First-principles data

formula & system & functional & remark & result \\
\hline
oxygen vacancy in amorphous Al–Sn–Zn–O (Al:Sn:Zn = 1:2:4) & average over 3 sites, each O site surrounded by 2 Sn + 1 Zn & hybrid DFT (HSE06) & a learned potential made the glass; probably too shallow; leaves out levels buried in the valence band & filled Kohn-Sham defect level relative to the conduction band minimum, charge 0 -1.70 eV \\
an O vacancy in amorphous In-Si oxide (In:Si = 5:1) & mean over 4 sites with 3 In around the O site & hybrid DFT (HSE06) & a learned potential made the glass; probably too shallow; leaves out levels buried in the valence band; some of its traps are shallow in r2SCAN, and may ionise in a larger cell & filled Kohn-Sham defect level relative to the conduction band minimum, charge 0 -1.00 eV \\
interstitial H in amorphous In-Ga-Mg oxide (In:Ga:Mg = 1:1:1) & mean over sites & HISS & a learned potential made the glass; not checked against measurements; leaves out levels buried in the valence band, so may be too shallow; some of its traps are shallow in r2SCAN, and may ionise in a larger cell & occupied defect-level position referred to E_CBM (Kohn-Sham), q = -1, as a hydroxyl beside two trapped electrons -1.85 eV \\
an O vacancy in amorphous Sn-Zn oxide (Sn:Zn = 1:2) & mean over 6 sites with 1 Sn + 3 Zn around the O site & hybrid DFT (HSE06) & a learned potential made the glass; probably too shallow; leaves out levels buried in the valence band; some of its traps are shallow in r2SCAN, and may ionise in a larger cell & filled Kohn-Sham defect level relative to the conduction band minimum, charge 0 -1.26 eV \\